## B1 lithium chloride, (110) surface plane, d_slab = 3.6 Å
PBE results
E_surf: 0.21 J/m²

## monoclinic NbSnS4 (space group P2/m)
PBE+D3(BJ) results
bulk modulus B: 39 GPa

## BiSbSeTe2, 2D form
PW91 results
calculated largest spacing between adjacent energy levels near the Fermi level: 0.705 eV
calculated HOMO-LUMO energy gap ΔE_HL: 0.705 eV

## tetragonal Ga3AsP2 (space group P4mm)
PBEsol results
electronic density of states near the Fermi level (within about 0.4 eV): 0.361 states/eV per atom

## cubic LiAg2Ge (space group Fm-3m), (110) surface plane, d_slab = 9.1 Å
MACE-MPA-0 (machine-learned potential) results
E_surf: 0.69 J/m²

## tetragonal ordered Hf0.5Ti0.5N (space group P4/mmm)
PBE results
electronic density of states near the Fermi level (within about 0.4 eV): 0.422 states/eV per atom

## monoclinic PbMnCl2I2 (space group P2/m), 2D form, 2L
PBE results
net spin moment: 0.83 μ_B/atom

## rhombohedral ordered Zr0.5Ti0.5N (space group R-3m)
PBE results
lattice parameter a: 3.140 Å
c lattice constant: 15.30 Å